Computed values

When the gas-phase ion-pair formation e⁻ + AsCl2(NEtMe) → AsCl(NEtMe)⁺ + Cl⁻ + e⁻ is calculated with CCSD(T)//ωB97X-D3(BJ) (remark: not checked against measurements), the thermodynamic threshold energy at 0 K is 6.44 eV.

We ran PBE0-D3(BJ)//ωB97X-D3(BJ) on the gas-phase ion-pair formation e⁻ + MoCl(PMe3)2 → MoCl(PMe3)⁻ + PMe3⁺ + e⁻ (remark: not checked against measurements) and found that its thermodynamic threshold energy at 0 K is 8.32 eV.

We ran CCSD(T)//ωB97X-D3(BJ) on the gas-phase dissociative ionization e⁻ + ZrCpBr → ZrBr⁺ + Cp + 2 e⁻ (remark: not checked against measurements) and found that its thermodynamic threshold energy at 0 K is 11.69 eV.

We ran B2GP-PLYP-D3(BJ)//ωB97X-D3(BJ) on the gas-phase ion-pair formation e⁻ + Si(CF3)Cl → Si(CF3)⁺ (rearranged) + Cl⁻ + e⁻ (remark: not checked against measurements) and found that its thermodynamic threshold energy at 0 K is 7.45 eV.

We ran B2GP-PLYP-D3(BJ)//ωB97X-D3(BJ) on the gas-phase dissociative ionization e⁻ + Si(vinyl)Cl → Si(vinyl)⁺ + Cl + 2 e⁻ (remark: not checked against measurements) and found that its thermodynamic threshold energy at 0 K is 11.24 eV.

When the polar dissociation of an isolated WFCl molecule to WF⁺ and Cl⁻ by electron impact is calculated with B2GP-PLYP-D3(BJ)//ωB97X-D3(BJ) (remark: not checked against measurements; a ground state's spin is unsure), the thermodynamic threshold energy at 0 K is 9.43 eV.

We ran CCSD(T)//ωB97X-D3(BJ) on the polar dissociation of an isolated OsOCl molecule to OsCl⁺ and O⁻ by electron impact (remark: not checked against measurements; some of this molecule's thresholds have a large triples correction) and found that its thermodynamic threshold energy at 0 K is 13.32 eV.

We ran ωB97M-V//ωB97X-D3(BJ) on the gas-phase reaction e + GaCl2(PH3) → PH3⁺ + GaCl2 + 2e (remark: not checked against measurements) and found that its thermodynamic threshold energy at 0 K is 10.25 eV.

When the gas-phase ion-pair formation e⁻ + AlEt2 → AlEt⁺ + C2H5⁻ + e⁻ is calculated with ωB97M-V//ωB97X-D3(BJ) (remark: not checked against measurements), the thermodynamic threshold energy at 0 K is 9.21 eV.

When the gas-phase dissociative electron attachment e⁻ + SnH3(SMe) → SnH2(SMe)⁻ + H is calculated with ωB97M-V//ωB97X-D3(BJ) (remark: not checked against measurements), the thermodynamic threshold energy at 0 K is 0.84 eV.

We ran CCSD(T)//ωB97X-D3(BJ) on the H-loss channel forming Hf(O)H⁻ in DEA to gaseous Hf(O)H2 (remark: not checked against measurements) and found that its thermodynamic threshold energy at 0 K is 1.33 eV.

When the gas-phase electron-impact dissociative ionization AcOH + e⁻ → H⁺ + CH2C(O)OH + 2e⁻ (parent molecule: acetic acid) is calculated with CCSD(T)//ωB97X-D3(BJ), the thermodynamic threshold energy at 0 K is 17.80 eV.

When the gas-phase dissociative electron attachment e⁻ + IrCp(NH3) → Ir(NH3)⁻ (as loosely held pieces) + Cp is calculated with ωB97M-V//ωB97X-D3(BJ) (remark: not checked against measurements), the thermodynamic threshold energy at 0 K is 2.79 eV.

We ran r2SCAN-D4//ωB97X-D3(BJ) on the gas-phase reaction e + Mo(CO)2(N2) → N2⁺ + Mo(CO)2 + 2e (remark: not checked against measurements; a ground state's spin is unsure) and found that its thermodynamic threshold energy at 0 K is 17.07 eV.

We ran B2GP-PLYP-D3(BJ)//ωB97X-D3(BJ) on the gas-phase dissociative ionization e⁻ + Ga(acac)2 → Ga(acac)⁺ + acac + 2 e⁻ (acac: acetylacetonato) (remark: not checked against measurements) and found that its thermodynamic threshold energy at 0 K is 9.92 eV.

When the gas-phase dissociative ionization e⁻ + C6HF5 → C6F5 + H⁺ + 2 e⁻ (parent molecule: pentafluorobenzene) is calculated with ωB97M-V//ωB97X-D3(BJ), the thermodynamic threshold energy at 0 K is 18.56 eV.

When the reaction CuCl(N2)(g) + e⁻ → CuCl⁺(g) + N2(g) + 2e⁻ is calculated with PBE0-D3(BJ)//ωB97X-D3(BJ) (remark: not checked against measurements), the thermodynamic threshold energy at 0 K is 11.05 eV.

We ran r2SCAN-D4//ωB97X-D3(BJ) on the gas-phase dissociative electron attachment e⁻ + OsOCl → OsO⁻ + Cl (remark: not checked against measurements) and found that its thermodynamic threshold energy at 0 K is 2.60 eV.

When dissociative electron ionization of gaseous Sr(allyl) to Sr⁺, an allyl radical and 2 electrons is calculated with ωB97M-V//ωB97X-D3(BJ) (remark: not checked against measurements), the thermodynamic threshold energy at 0 K is 7.21 eV.

We ran PBE0-D3(BJ)//ωB97X-D3(BJ) on the gas-phase dissociative electron attachment e⁻ + InMe2(OPh) → InMe2 + OPh⁻ (remark: not checked against measurements) and found that its thermodynamic threshold energy at 0 K is 0.59 eV.

We ran r2SCAN-D4//ωB97X-D3(BJ) on the polar dissociation of an isolated RhOCl2 molecule to RhCl2⁺ and O⁻ by electron impact (remark: not checked against measurements; a ground state's spin is unsure) and found that its thermodynamic threshold energy at 0 K is 12.24 eV.

We ran CCSD(T)//ωB97X-D3(BJ) on the gas-phase ion-pair formation e⁻ + SiH3CH2SiH2Me → SiH3CH2SiHCH3⁺ (rearranged) + H⁻ + e⁻ (parent molecule: 1,3-disilabutane) (remark: not checked against measurements) and found that its thermodynamic threshold energy at 0 K is 9.50 eV.

We ran CCSD(T)//ωB97X-D3(BJ) on the gas-phase dissociative ionization e⁻ + Rh(chd) → Rh + chd⁺ + 2 e⁻ (chd: 1,3-cyclohexadiene) (remark: not checked against measurements; some of this molecule's thresholds have a large triples correction; a ground state's spin is unsure; an atom's spin-orbit lowering may be too small) and found that its thermodynamic threshold energy at 0 K is 10.36 eV.

We ran PBE0-D3(BJ)//ωB97X-D3(BJ) on the gas-phase dissociative ionization e⁻ + Ru(NMe2) → Ru + NMe2⁺ + 2 e⁻ (remark: not checked against measurements; an atom's spin-orbit lowering may be too small; a ground state's spin is unsure; the ion is taken intact, though it has a lower isomer) and found that its thermodynamic threshold energy at 0 K is 10.88 eV.

When the gas-phase ion-pair formation e⁻ + InHMe → InH⁺ + CH3⁻ + e⁻ is calculated with ωB97M-V//ωB97X-D3(BJ) (remark: not checked against measurements), the thermodynamic threshold energy at 0 K is 9.12 eV.

We ran r2SCAN-D4//ωB97X-D3(BJ) on the gas-phase dissociative ionization e⁻ + Se(NEtMe)(OH) → Se(OH) + NEtMe⁺ (rearranged) + 2 e⁻ (remark: not checked against measurements) and found that its thermodynamic threshold energy at 0 K is 7.42 eV.

When dissociative ionization of gas-phase CHI2 by electron impact to give CI2⁺ + H + 2e⁻ is calculated with PBE0-D3(BJ)//ωB97X-D3(BJ) (remark: not checked against measurements), the thermodynamic threshold energy at 0 K is 11.95 eV.

When the gas-phase dissociative ionization e⁻ + InMe(PH3) → InMe + PH3⁺ + 2 e⁻ is calculated with ωB97M-V//ωB97X-D3(BJ) (remark: not checked against measurements), the thermodynamic threshold energy at 0 K is 9.97 eV.

When the gas-phase ion-pair formation e⁻ + HfMeF2 → HfF2⁺ + CH3⁻ + e⁻ is calculated with CCSD(T)//ωB97X-D3(BJ) (remark: not checked against measurements), the thermodynamic threshold energy at 0 K is 10.62 eV.

When the gas-phase electron-impact dissociative ionization AlFI2 + e⁻ → I⁺ + AlFI + 2e⁻ is calculated with PBE0-D3(BJ)//ωB97X-D3(BJ) (remark: not checked against measurements), the thermodynamic threshold energy at 0 K is 13.70 eV.

We ran ωB97M-V//ωB97X-D3(BJ) on the gas-phase ion-pair formation e⁻ + GaMe3(NHMe2) → GaMe3⁻ + HNMe2⁺ + e⁻ (remark: not checked against measurements) and found that its thermodynamic threshold energy at 0 K is 9.25 eV.

We ran ωB97M-V//ωB97X-D3(BJ) on the gas-phase dissociative ionization e⁻ + PhNO2 → Ph⁺ + NO2 + 2 e⁻ (parent molecule: nitrobenzene) and found that its thermodynamic threshold energy at 0 K is 11.25 eV.